[r²SCAN] wülfingite (Zn(OH)2): net magnetization = 0.00 μB/atom
[VASP (r2SCAN) with the Fermi model] diffused junction in Ge (N_Ga = 1×10²⁰ cm⁻³ in a 30 nm starting layer, substrate N_P = 1×10¹⁷ cm⁻³, T_anneal = 700 °C, t_anneal = 26 s): active surface dopant concentration N_s = 10.0 10¹⁹ cm⁻³
[HSE] Nb2Mo2O11 [C2/m]: calculated band-gap energy = 3.16 eV
[HSE] Na8HgCd3Br16 [Pm, #6]: calculated smallest direct gap = 3.04 eV
[r²SCAN] Mg2Pt [Pnma, #62], (102) slab: γ_surf = 1.05 J/m²
[GGA-PBE] Ti Σ7(21-30) grain boundary with Ni: ideal work of adhesion = 3.32 J/m², energy change on solute segregation = -0.789 eV per solute, ΔE_seg of the most weakly bound solute = -0.789 eV
[r²SCAN] Ti2Nb2CuZn [P4mm, #99]: volume = 15.9 Å^3/atom
[r²SCAN] ScNi3Ru3P4 [P-6]: net magnetization = 0.00 μB/atom
[r2SCAN+rVV10] LaO(OH) [Pnma, #62]: volume = 13.1 Å^3/atom
[r²SCAN] Ir4SnB4 [P4_2/n, #86], H interstitial (H_i): single-atom hydrogen binding energy in the host = -0.33 eV, V(host + one H atom) − V(host) = 3.2 Å³, M_tot(host cell + one H atom) − M_tot(host cell) = 0.00 Bohr magnetons
[r2SCAN+rVV10] K3Au3As2 [P-3m1, #164]: volume = 34.6 Å^3/atom
[r²SCAN] CuBe2O2F [R-3m, #166]: volume = 8.4 Å^3/atom
[PBEsol Born-Oppenheimer dynamics] Tl recoil in GaSb under +2.2% strain: threshold displacement energy = 5.52 eV
[r²SCAN] InOF [Fddd, #70]: mass density = 6.57 g/cm^3, energy relative to competing phases = -24 meV per atom, crystal binding energy relative to isolated atoms = 4.34 eV/atom; vs lab value: density = 6.6 g/cm³
[GGA-PBE] Ba2AuGe [Imma]: volume = 33.9 Å^3/atom
[VASP (PBEsol)] Ge, doped with 10^19.92 cm⁻³ Ga, grown at 900 °C: log₁₀ of the hole density in cm⁻³ = 19.92, log₁₀ of the solubility C_sol in cm⁻³ = 20.96, thermodynamic supersaturation = -0.765 eV
[r²SCAN] Nb8AsSe [P4/nmm, #129]: formation enthalpy = -0.32 eV/atom
[r2SCAN+rVV10] β-MgCl2: mass density = 2.39 g/cm^3, energy relative to competing phases = -1445 meV per atom, crystal binding energy relative to isolated atoms = 3.71 eV/atom; vs lab value: MgCl2 (R-3m): cohesive energy = 3.5666 eV per atom (enthalpy of atomisation at 298 K); MgCl2 (hexagonal, R-3m): density = 2.33 g/cm³
[r²SCAN] CuMg2O2Cl [R-3m, #166]: formation enthalpy = -2.07 eV/atom
[Quantum ESPRESSO (PBE, charged gate)] CN|Si2Ge3Si1|F at +2.5% strain with 18×10¹² electrons per cm²: Stark shift of the band gap = -108 meV, gate voltage = -1.95 V, capacitance-equivalent oxide thickness = 1.75 nm
[r²SCAN] ZrReGe [P-62m]: energy relative to competing phases = -40 meV per atom, electronic density of states at the Fermi level N(E_F) = 0.25 per eV per atom
[r²SCAN] Ni5B2 [C2/c, #15]: formation enthalpy = -0.26 eV/atom
[VASP (PBE, half hole)] surface of F–Si–CH2–Si–Br dimers strained by +1%: ΔE_B(Si 2p) of the right atom = 0.88 eV
[GGA-PBE] +2%-strained surface with F-Si-O-Si-OCH3 dimer units: strain and steric energy = -0.23 eV per dimer, ionization energy (IE) = 4.58 eV
[VASP (PBE)] ZnCdSe2 on GaInAs2 (ε = +0%) with cation-first stacking (remark: positive if it keeps its carrier in the second material): VBO = 0.970 eV, offset between the conduction band minima = -0.0428 eV
[r2SCAN+U] KTlCo2O4 [I-4, #82]: net magnetization = 0.00 μB/atom
[HSE] RbOH [Cmc2_1, #36]: calculated smallest direct gap = 5.32 eV
[r2SCAN+rVV10] RbNa3Li2Sb2 [R-3m, #166]: volume = 26.9 Å^3/atom
[GGA-PBE] BaCuAs [P6_3/mmc, #194]: mass density = 5.98 g/cm^3, energy relative to competing phases = -51 meV per atom, crystal binding energy relative to isolated atoms = 3.57 eV/atom, electronic density of states at the Fermi level N(E_F) = 0.09 per eV per atom
[r2SCAN+rVV10] Li2PbZnO4 [I-4m2, #119]: net magnetization = 0.00 μB/atom
[GGA-PBE] LuZr2Te6 [P-31m, #162]: net magnetization = 0.00 μB/atom
[GGA-PBE] B1 LaBi: mass density = 7.82 g/cm^3, energy relative to competing phases = -199 meV per atom, crystal binding energy relative to isolated atoms = 4.45 eV/atom, electronic density of states at the Fermi level N(E_F) = 0.13 per eV per atom